Relaxed structures from a DFT study of the aqueous cleavage of the Si-N bond of SiF3-NHSi(NH2)3 (a cluster model of silicon nitride) by acid hydrolysis with H3O⁺; 3 further explicit waters

They can include metastable forms and fragments. Learned potentials proposed many of the starting structures.

The reactants' complex (3 F, 16 H, 4 N, 4 O and 2 Si atoms, charge +1, singlet), relaxed in B3LYP-D4 in a continuum of water:
29
pbc="F F F"
N -0.074 0.667 -2.068
Si -0.782 1.214 -0.616
N -2.131 2.205 -0.803
N 0.625 2.089 0.181
N -1.179 -0.021 0.501
Si -2.68 -0.667 0.844
F -3.481 -1.157 -0.443
F -3.687 0.328 1.574
F -2.529 -1.925 1.804
O 2.697 0.247 0.63
O 2.052 -1.233 -1.519
O 0.704 -3.182 -0.028
O 0.93 -1.312 1.987
H 0.415 1.353 -2.647
H -0.658 0.085 -2.671
H -2.284 2.735 -1.659
H -2.643 2.6 -0.016
H 0.984 2.858 -0.401
H 0.356 2.514 1.079
H -0.404 -0.47 1.029
H 2.626 -0.316 -0.19
H 1.445 1.456 0.378
H 3.632 0.478 0.736
H 1.331 -0.606 -1.766
H 1.581 -1.977 -1.076
H 0.725 -2.618 0.779
H -0.23 -3.214 -0.284
H 0.962 -1.379 2.953
H 1.695 -0.754 1.712

The products' complex (3 F, 16 H, 4 N, 4 O and 2 Si atoms, charge +1, singlet), relaxed in B3LYP-D4 in a continuum of water:
29
pbc="F F F"
N -2.973 1.613 -1.361
Si -1.614 1.37 -0.425
N -0.103 0.892 -1.31
N -1.179 2.66 0.534
N -1.923 -0.213 0.429
Si 2.244 0.043 1.66
F 2.041 0.616 3.181
F 0.566 -0.27 1.573
F 3.912 0.376 1.754
O -0.768 -1.842 -1.54
O 0.981 -3.279 -0.066
O 2.522 -1.591 1.457
O 2.055 1.105 0.38
H -3.57 0.858 -1.691
H -3.155 2.493 -1.84
H 0.761 0.97 -0.705
H 0.062 1.48 -2.137
H -0.239 2.787 0.905
H -1.865 3.261 0.986
H -1.194 -0.374 1.146
H -0.165 -0.099 -1.636
H 1.545 -2.674 0.475
H 3.458 -1.84 1.445
H -1.835 -1.015 -0.235
H -0.115 -2.417 -1.057
H -1.08 -2.357 -2.299
H -2.842 -0.262 0.887
H 2.868 1.528 0.067
H 1.605 -3.817 -0.577

An intermediate (3 F, 16 H, 4 N, 4 O and 2 Si atoms, charge +1, singlet), relaxed in B3LYP-D4 in a continuum of water:
29
pbc="F F F"
N -1.249 1.739 -1.78
Si -0.527 0.51 -0.911
N -0.646 0.981 0.841
N -1.564 -0.995 -0.814
N 0.979 -0.05 -1.394
Si 2.533 0.655 -1.034
F 1.718 1.937 -0.23
F 3.222 1.757 -2.037
F 3.339 -0.593 -1.862
O 1.325 -0.593 2.119
O -0.176 -2.632 0.988
O 3.322 0.299 0.406
O -3.425 0.293 0.987
H -1.001 1.929 -2.749
H -2.096 2.222 -1.488
H -0.015 0.401 1.446
H -1.623 0.876 1.184
H -2.488 -0.781 -0.397
H -1.105 -1.716 -0.195
H 1.002 -0.955 -1.864
H -0.364 1.958 0.986
H 2.133 -0.287 1.64
H 3.969 -0.418 0.326
H 0.445 -2.005 1.427
H -1.727 -1.43 -1.731
H -3.792 -0.213 1.729
H 1.529 -0.531 3.065
H -4.106 0.948 0.767
H 0.388 -3.304 0.577

An intermediate (3 F, 16 H, 4 N, 4 O and 2 Si atoms, charge +1, singlet), relaxed in B3LYP-D4 in a continuum of water:
29
pbc="F F F"
N -1.288 -0.983 0.553
Si -1.569 0.464 -0.527
N -2.335 0.134 -1.974
N -2.445 1.503 0.454
N 0.129 0.919 -0.896
Si 1.285 -0.113 -2.107
F 2.272 -0.95 -3.158
F 2.474 0.919 -1.707
F 0.311 0.363 -3.321
O 1.464 1.064 1.664
O -0.689 0.13 3.049
O 2.398 -1.457 1.341
O 0.952 -1.445 -1.176
H -1.056 -0.694 1.542
H -2.114 -1.592 0.606
H -1.847 -0.084 -2.839
H -3.34 -0.006 -2.036
H -2.926 2.317 0.077
H -2.297 1.571 1.459
H 0.114 1.875 -1.276
H 2.114 1.75 1.877
H 1.964 0.21 1.611
H 0.645 1.025 0.007
H -0.405 -0.465 3.759
H 0.138 0.559 2.722
H 3.335 -1.602 1.135
H 1.933 -1.571 0.49
H 1.289 -2.288 -1.522
H -0.505 -1.55 0.191

An intermediate (3 F, 16 H, 4 N, 4 O and 2 Si atoms, charge +1, singlet), relaxed in B3LYP-D4 in a continuum of water:
29
pbc="F F F"
N 1.1 -1.801 0.643
Si 0.632 -0.651 1.827
N -1.062 -1.274 2.266
N 1.594 -0.66 3.212
N 0.412 0.933 1.259
Si -0.651 1.643 0.096
F -1.99 2.459 0.564
F -1.572 0.219 -0.025
F 0.225 3.081 0.054
O -1.105 -0.465 -2.953
O -0.709 -2.601 -1.4
O 1.015 3.054 -3.08
O -0.402 1.507 -1.605
H 1.869 -1.51 0.035
H 1.299 -2.747 0.976
H -1.719 -1.087 1.494
H -1.081 -2.286 2.451
H 1.449 -0.021 3.991
H 2.135 -1.478 3.484
H 1.134 1.573 1.593
H -1.444 -0.816 3.103
H 0.66 3.956 -3.131
H 1.924 3.163 -2.755
H -0.134 -2.295 -0.652
H -1.543 -2.87 -0.984
H -0.544 -0.564 -3.738
H -0.959 -1.289 -2.403
H 0.171 2.159 -2.144
H -0.704 0.667 -2.179
